DFT results

Crystal; Space group; Case; Functional; Remark; Result
orthorhombic FeGeS2; Pnma, #62; -; r2SCAN+rVV10; -; volume 19.9 Å³/atom
tetragonal Cs3SI; P4/nmm, #129; -; HSE06; -; calculated least direct gap 2.80 eV
Y2ZrGeTe6; C2; -; r2SCAN+rVV10; -; formation energy -1.12 eV/atom
tetragonal Y2Sc2ZrP3; I4mm, #107; -; r2SCAN+rVV10; -; formation energy -1.36 eV/atom
Co3Au; P-3; -; r2SCAN; -; "largest atomic moment 1.98 μB; magnetisation 1.28 T; size of the spin polarisation at Fermi level 56 %; lead of parallel spins over the best other order 37 meV per magnetic atom"
trigonal W3Fe7Si2; P3m1, #156; -; r2SCAN; the magnetic order is undecided; "largest atomic moment 3.06 μB; magnetisation 0.00 T; size of the spin polarisation at Fermi level 0.00 %; lead of parallel spins over the best other order -2 meV per magnetic atom"
V5Mn2Zn3; P4/mmm; -; r2SCAN; -; "largest atomic moment 2.23 μB; magnetisation 0.18 T; size of the spin polarisation at Fermi level 15 %; lead of parallel spins over the best other order -62 meV per magnetic atom"
orthorhombic MnBe3; Pmmn, #59; double counting: fixed, bands: pbesol, kelvin: 600; PBEsol+DMFT at 600 K with a fixed double counting, paramagnetic; -; "paramagnet's gap by DMFT 0.0 eV; mass enhancement by DMFT 2.94; electronic heat capacity coefficient γ by DMFT, per formula unit 46.7 mJ/(mol K²); paramagnet's largest lasting local moment along one axis by DMFT 1.20 μB; largest instantaneous local moment along one axis by DMFT 2.18 μB"
Nb3Mn3ZnSi2; P-62c; -; r2SCAN; -; volume 14.9 Å³/atom
monoclinic Mn5SiO12; C2/m, #12; (10-1) facet; r2SCAN+U; -; surface energy 1.10 J/m2
rhombohedral NbCr2C2; R-3m, #166; -; r2SCAN; -; "largest atomic moment 2.09 μB; magnetisation 0.00 T; size of the spin polarisation at Fermi level 0.00 %; lead of parallel spins over the best other order -189 meV per magnetic atom"
hexagonal CoAuO2; P63/mmc, #194; -; HSE06; -; calculated band gap 1.47 eV
VCo3Zn2; P-3m1; -; r2SCAN; -; calculated band gap 0.00 eV
orthorhombic Sr3V2MoGe3; Pmmm, #47; -; r2SCAN; -; volume 27.1 Å³/atom
Cu3FeGaRh3O9; P3m1; -; r2SCAN+U; -; bulk modulus 188 GPa
monoclinic CaVO3; P21, #4; -; r2SCAN; -; volume 15.1 Å³/atom
monoclinic CuInSn2SiN4; P21, #4; -; r2SCAN+rVV10; -; magnetic moment 0.00 μB/atom
monoclinic Ba2Sr6Ti5Re3O24; C2/m, #12; -; r2SCAN+U; -; bulk modulus 190 GPa
orthorhombic YNi2Pd4; Cmmm, #65; (010) facet; PBEsol; -; surface energy 1.84 J/m2
tetragonal NdCoSi; I41md, #109; -; r2SCAN; -; "shear modulus 45 GPa; Young's modulus 111 GPa"
triclinic Pd2InF7; P-1, #2; -; r2SCAN; -; calculated band gap 1.31 eV
monoclinic NaAuHfO3; C2/m, #12; -; r2SCAN; -; volume 14.8 Å³/atom
trigonal RbCr3O8; P-3, #147; -; r2SCAN; -; "density 3.39 g/cm³; energy above competing phases 7 meV/atom; cohesive energy 4.89 eV/atom"
tetragonal TiPtCu2; I-4m2, #119; -; r2SCAN; -; formation energy -0.47 eV/atom